Computed values

G0W0 with spin-orbit coupling predicts that monoclinic HgCd2O2(OH)Cl (C2/m) has a calculated bandgap energy of 3.07 eV. DFT-HSE06 predicts that AgPt2SeS2 (C2/m) has a calculated bandgap energy of 0.59 eV. the study of adsorption in BEEF-vdW (on RPBE's structures) predicts that the (11-20) surface of Pd3Au3Zn2Al4 (P-3m1) (slab: large) has a BEEF-vdW ensemble uncertainty in the H adsorption energy of 0.08 eV, a standard deviation σ_BEEF of the binding energy of adsorbed CO of 0.12 eV and a BEEF-vdW ensemble spread of the difference between the H* and CO* binding energies of 0.06 eV. DFT-r2SCAN gives orthorhombic Y2Ge5(112) surface (Pmmn) a surface energy σ of 0.84 J m⁻². DFT-r2SCAN gives Ce3Pd2O8 (I4/mmm) an average volume per atom of 13.2 Å³ per atom. DFT-r2SCAN gives AuHf18Sn5O48 (P2) a mass density of 9.04 g/cm3, a formation energy with respect to competing phases of 57 meV/atom, an E_coh of 6.95 eV per atom and a DOS at the Fermi level of 0.00 per eV per atom. DFT-r2SCAN gives cubic Sc3Ni2Zn (Fd-3m) a formation energy of -0.39 eV per atom. r2SCAN+rVV10 predicts that monoclinic CaSi2O5 (P21/c) has a bulk modulus B0 of 83 GPa. Measurements on CaSi2O5 (titanite structure, A2/a, C2/c) find a bulk modulus of 178.2 GPa (isothermal, high-pressure phase, K' fixed at 4, high-pressure X-ray diffraction). DFT-r2SCAN gives the (001) surface of Cu2NiAl (Pmma) (no spin) a workfunction of 4.89 eV. DFT-r2SCAN gives orthorhombic Ag2CrO4(001) surface (Fddd) (no spin) a surface energy σ of 0.32 J m⁻². DFT-r2SCAN gives rhombohedral CaMgZr2N4 (R3m) a formation energy of -1.61 eV per atom. r2SCAN+rVV10 predicts that tetragonal Zn5S3F4 (P-4m2) has a mass density of 4.27 g/cm3, a formation energy with respect to competing phases of 43 meV/atom and an E_coh of 3.52 eV per atom. r2SCAN+rVV10 predicts that trigonal Rb13Ag2P5 (P-3m1) has a bulk modulus B0 of 20 GPa. DFT-r2SCAN gives orthorhombic BaIrIn4(012) surface (Pmma) a surface energy σ of 0.76 J m⁻². r2SCAN+rVV10 predicts that triclinic Ac5Sb4F3 (P-1) has a G-modulus of 32 GPa and an elastic modulus (E) of 80 GPa. r2SCANh predicts that NaDyO2 (I41/amd) (remark: 4f levels left out) has a calculated smallest direct band-gap energy Eg,dir of 5.68 eV. the study of adsorption in HSE06 (starting from r2SCAN's structures) gives hexagonal Zr15WN16(10-10) surface (P-6m2) a DFT-HSE06 adsorption energy of atomic nitrogen of -1.52 eV. DFT-PBEsol gives rhombohedral BaCu2Ga(0001) surface (R-3m) a workfunction of 1.88 eV. DFT-r2SCAN gives tetragonal KBeVO4 (I-4) a magnetic moment of 0.00 μB/atom. DFT-r2SCAN predicts that rhombohedral MgInAsTe (R3m) has a G-modulus of 20 GPa and an elastic modulus (E) of 52 GPa. DFT-r2SCAN gives orthorhombic MgAl2SiO6(010) surface (Cmcm) a surface energy σ of 1.49 J m⁻². r2SCAN, against HSE06's band edges predicts that As_Se in rhombohedral KScSe2 (R-3m) has an acceptor charge transition level referenced to the VBM of 0.74 eV, an acceptor-related emission peak energy of 1.12 eV and a classical carrier capture barrier ΔEb of 0.69 eV. r2SCAN+U predicts that Va_Ni^0 in monoclinic Ni27MnO28 (C2/m) (Ni-rich) has a defect formation energy of 1.64 eV. RPBE predicts that monoclinic Sc2Hf5Zr3C5N5(010) surface (P2/c) (slab: large) has a H adsorption energy (RPBE) of 0.54 eV.